According to transition-state theory on ωB97M-V//r²SCAN+rVV10, PH3 adsorbed on methylated amorphous SiO2 with 2.8 Si-CH3/nm² and 1.4 OH/nm² (model of SiOCH) (cell footprint 1.45 nm²) (remark: not checked against measurements; one patch of a glass that a learned potential made; the slab may have a lower form) has an E_a(molecular desorption, 250 °C) in the Arrhenius rate law of 0.29 eV, a log10 k_des (k_des in s⁻¹) for desorption of the intact molecule at 150 °C of 10.9, a log10 k_des (k_des in s⁻¹) for desorption of the intact molecule at 250 °C of 11.6, a log10 k_des (k_des in s⁻¹) for desorption of the intact molecule at 350 °C of 12.0 and a log10 k_des (k_des in s⁻¹) for desorption of the intact molecule at 450 °C of 12.3.